First-principles data

With r2SCAN, we obtain for neutral Va_B in hexagonal Re₇B₃ in P6₃mc, No. 186 (calculated in a cell of 40 atoms) an average DOS within approximately ±0.4 eV of the Fermi level of 0.510 states/eV per atom.
Calculations on neutral Va_C in rhombohedral ScNbC₂ in R3̄m, No. 166 (-0.5% biaxial strain in the (0001) plane (cubic {111}), 28-atom supercell) with PBE yield an average DOS within approximately ±0.4 eV of the Fermi level of 0.241 states/eV per atom.
With LDA, we obtain for neutral Cuᵢ in trigonal VSe₂ in P3̄m1, No. 164 (calculated in a cell of 24 atoms) an average DOS within approximately ±0.4 eV of the Fermi level of 0.703 states/eV per atom, a total spin magnetic moment of the cell of 0.004 μ_B and a maximum site-projected spin moment of 0.018 μ_B.
With LDA, we obtain for In substituting for Sn (site 2 of 2) in AgCuNiSn in Pmm2 (12.5% In) an average DOS within approximately ±0.4 eV of the Fermi level of 0.430 states/eV per atom.
Calculations on La_Sr in tetragonal Sr₂TiNbO₆ in I4/m, No. 87 (site fraction 1/6) with SCAN yield an average DOS within approximately ±0.4 eV of the Fermi level of 0.252 states/eV per atom.
Calculations on orthorhombic ordered W₀.₅Mo₀.₅Te₂ in Pmn2₁, No. 31 with PBE+D3(BJ) yield an average DOS within approximately ±0.4 eV of the Fermi level of 0.330 states/eV per atom.
Calculations on neutral Va_S (site 3 of 3) in trigonal ordered SnS₁.₅Te₀.₅ in P3m1, No. 156 (calculated in a cell of 24 atoms) with rev-vdW-DF2 yield an average DOS within approximately ±0.4 eV of the Fermi level of 0.277 states/eV per atom.
Calculations on Si6C5Ge in Pmm2 with rSCAN yield an average DOS within approximately ±0.4 eV of the Fermi level of 0.077 states/eV per atom.
Calculations on neutral Va_Ni in tetragonal RuCoNi₂Si₈ in P4/mmm, No. 123 (calculated in a cell of 24 atoms) with PBE yield an average DOS within approximately ±0.4 eV of the Fermi level of 0.311 states/eV per atom.
With LDA, we obtain for F_B in tetragonal Ti₂ReB₂ in P4/mbm, No. 127 (dopant: F, 12.5%) an average DOS within approximately ±0.4 eV of the Fermi level of 0.380 states/eV per atom.
Calculations on a neutral Hf-on-Mo antisite (3-fold site) in Hf2Mo2C3 in R3m (28-atom cell) with PBE yield an average DOS within approximately ±0.4 eV of the Fermi level of 0.469 states/eV per atom.
Calculations on hexagonal Mg₅Cd in P6̄2m, No. 189 with r2SCAN yield an average DOS within approximately ±0.4 eV of the Fermi level of 0.309 states/eV per atom and a ΔE_mix vs. P63/mmc Cd and P63/mmc Mg of -44.09 meV atom⁻¹.
With r2SCAN, we obtain for TaWMo in I4mm an average DOS within approximately ±0.4 eV of the Fermi level of 0.411 states/eV per atom.
With PBEsol, we obtain for Pt substituting for Ni (16-fold site) in HfNi5 in F-43m (1 in 20) (remark: doubtful) an average DOS within approximately ±0.4 eV of the Fermi level of 1.053 states/eV per atom.
With PBE, we obtain for neutral Fᵢ in rhombohedral LiPtF₆ in R3̄, No. 148 (calculated in a cell of 32 atoms) an average DOS within approximately ±0.4 eV of the Fermi level of 0.613 states/eV per atom.
With AM05, we obtain for neutral Va_Nb in monoclinic HfTaNbN₃ in P2₁/m, No. 11 (calculated in a cell of 24 atoms) an average DOS within approximately ±0.4 eV of the Fermi level of 0.276 states/eV per atom.
With r2SCAN, we obtain for neutral Sn_Ag (site 5 of 8) in orthorhombic Ag₁₂Sn₃Sb in Pmm2, No. 25 (calculated in a cell of 32 atoms) (remark: doubtful) an average DOS within approximately ±0.4 eV of the Fermi level of 0.237 states/eV per atom.
Calculations on A15 Nb₃Bi with LDA (VWN) yield an average DOS within approximately ±0.4 eV of the Fermi level of 0.716 states/eV per atom.
Calculations on neutral Va_B (site 3 of 3) in omega-WB₂ (calculated in a cell of 48 atoms) with r2SCAN yield an average DOS within approximately ±0.4 eV of the Fermi level of 0.268 states/eV per atom.
With r2SCAN, we obtain for Ga_Sn (site 3 of 3) in monoclinic ordered Ge₀.₆₂₅Sn₀.₃₇₅ in Pm, No. 6 (dopant: Ga, 8.33%) an average DOS within approximately ±0.4 eV of the Fermi level of 0.102 states/eV per atom.
With PBE, we obtain for P_S in pyrite CuS₂ (site fraction 1/16) an average DOS within approximately ±0.4 eV of the Fermi level of 0.481 states/eV per atom.
With PBEsol, we obtain for B_C in cubic Mn₃AlC in Pm3̄m, No. 221 (dopant: B, 12.5%) an average DOS within approximately ±0.4 eV of the Fermi level of 0.863 states/eV per atom, a spin polarization near the Fermi level of -27.48 %, a total spin magnetic moment of the cell of 31.84 μ_B and a maximum site-projected spin moment of 1.196 μ_B.
Calculations on Cl substituting for Te (next to 3 Sc) in ScSbSeTe2 in R3m (25% Cl) with LDA yield an average DOS within approximately ±0.4 eV of the Fermi level of 0.447 states/eV per atom.
With LDA, we obtain for rock-salt SnAs in Fm-3m an average DOS within approximately ±0.4 eV of the Fermi level of 0.341 states/eV per atom.
Calculations on neutral Te_Se (site 1 of 4) in trigonal TaW₃Se₄Te₄ in P3m1, No. 156 (calculated in a cell of 36 atoms) with r2SCAN+rVV10 yield an average DOS within approximately ±0.4 eV of the Fermi level of 0.212 states/eV per atom.
With WC, we obtain for S_C (next to 5 Ta and 1 Ti) in monoclinic Ta₃TiC₄ in C2/m, No. 12 (dopant: S, 25%) an average DOS within approximately ±0.4 eV of the Fermi level of 0.405 states/eV per atom.
Calculations on P substituting for C in Nb2WCN2 in P3m1 (1 in 4) with PBEsol yield an average DOS within approximately ±0.4 eV of the Fermi level of 0.158 states/eV per atom.
Calculations on Mn_Ti in tetragonal TiTaO₄ in I4₁md, No. 109 (site fraction 1/6) with r2SCAN yield an average DOS within approximately ±0.4 eV of the Fermi level of 0.201 states/eV per atom, a spin polarization near the Fermi level of 79.83 %, a total spin magnetic moment of the cell of 9 μ_B and a maximum site-projected spin moment of 4.043 μ_B.
With PBEsol, we obtain for tetragonal BaRuNiAs₂ in I4̄m2, No. 119 an average DOS within approximately ±0.4 eV of the Fermi level of 0.722 states/eV per atom.
With RPBE, we obtain for rhombohedral NbCo₂ in R3̄m, No. 166 ((111) biaxial strain, ε∥ = +0.5%) an average DOS within approximately ±0.4 eV of the Fermi level of 1.521 states/eV per atom.
Calculations on P substituting for O in IrO2 in P42/mnm (1 in 16) with PBEsol yield an average DOS within approximately ±0.4 eV of the Fermi level of 0.478 states/eV per atom.
Calculations on hexagonal IrCu in P6̄m2, No. 187 with vdW-DF-C09 yield an average DOS within approximately ±0.4 eV of the Fermi level of 1.087 states/eV per atom.